Q: What does r2SCAN+rVV10 give for bismuth-site lithium in BiSbTe₃ (P2/m, monoclinic) (ordered alloy)?
A: The Bader charge on Li for defect charge state q = -2 is 0.89 e.

Task: estimate the r2SCAN+rVV10 result for a top Li atom (originally bonded to 5 F) carrying 1 NH2 (the surface has 1 F fewer) on LiF(100) (cell area 1.18 nm²).
Answer: Bader net atomic charge (NAC) of Li 0.91 e, total Bader charge of the ligands -0.87 e, displacement of the Li atom toward the vacuum 0.02 Å, shortest bond length between the Li atom and the surface 1.95 Å and number of bonds still linking the Li atom to the surface 4

Task: estimate the DFT-r2SCAN result for the lithium interstitial in rhombohedral lanthanum aluminate.
Answer: Bader charge on Li for defect charge state q = +1 0.85 e

Q: What does DFT-r2SCAN give for Li on Ga's site in GaAl7N8 (Cm) (an ordered alloy) (remark: this charge state isn't settled)?
A: The Bader charge on Li for defect charge state q = +4 is 0.85 e.